Computed values

[r²SCAN] LaNb₂N₄ (Cmcm): volume = 12 Å³/atom
[r²SCAN] La₂ScAlO (P4/mmm): volume = 23 Å³/atom
[r²SCAN] Y2RuPt3Al4 (P-4m2): volume = 18 Å³/atom
[r²SCAN+U] AgNi₂F₆ (P-1): volume = 13 Å³/atom
[r²SCAN] Ca₂Zn₃GaAl₄ (P-4m2): volume = 19 Å³/atom
[r²SCAN+rVV10] Ba₃NdInS₆ (R-3c): volume = 27 Å³/atom
[r²SCAN+rVV10] Ba₂PtAu₃Sb₄ (P-4m2): volume = 26 Å³/atom
[r²SCAN] Pd₈Cu₂Sb (C2/m): volume = 15 Å³/atom
[r²SCAN] RbAlSi (P4/nmm): volume = 27 Å³/atom
[r²SCAN] SrIn₄Ga₂ (Cmmm): volume = 26 Å³/atom
[r²SCAN+rVV10] RbRaBi (P63/mmc): volume = 44 Å³/atom
[r²SCAN] Sc₆Mg₂Co (Amm2): volume = 23 Å³/atom
[r²SCAN] ScHf₂NiIr₂Al₃ (Amm2): volume = 16 Å³/atom
[r²SCAN+U] Al₂VO₅ (Cmcm): volume = 10 Å³/atom
[r²SCAN] Sr₂Ag₃Al₄Si (P-4m2): volume = 21 Å³/atom
[r²SCAN] Bi₃B₆O₁₄ (P1): volume = 11 Å³/atom
[r²SCAN+U] SrCuCo₂F₈ (Cmmm): volume = 13 Å³/atom
[r²SCAN] CaLaNiRh (Amm2): volume = 23 Å³/atom
[r²SCAN] V3FeGa2 (Cmmm): volume = 14 Å³/atom
[r²SCAN] In3Sn4 (I4/mmm): volume = 27 Å³/atom
[r²SCAN] K₄Zn₂SnSi (Amm2): volume = 33 Å³/atom
[r²SCAN+rVV10] CsTcBr6 (C2/m): volume = 34 Å³/atom
[r²SCAN] Fr₃Am(PO₄)₂ (P-3m1): volume = 19 Å³/atom
[r²SCAN] NaPdH₂ (P4/mmm): volume = 11 Å³/atom
[r²SCAN+U] RbCrV₂O₇ (P2/c): volume = 13 Å³/atom
[r²SCAN+rVV10] ZrInBi (I4/mmm): volume = 26 Å³/atom
[r²SCAN] K₃Tl₂RhO₆ (C2/m): volume = 15 Å³/atom
[r²SCAN] TaMnIrGa (F-43m): volume = 14 Å³/atom
[r²SCAN+rVV10] MgAsSe₃ (R-3): volume = 25 Å³/atom
[r²SCAN] PbCuSF (P4/nmm): volume = 17 Å³/atom
[r²SCAN+rVV10] Cm₂TeI₂ (R-3m): volume = 35 Å³/atom
[r²SCAN] Mg₂Rh₅P₃ (Cmc2₁): volume = 14 Å³/atom